First-principles data

1. 3C-silicon carbide, (110) facet, 15.5 Å film, hydrogen-capped: r²SCAN electron affinity χ 3.2 eV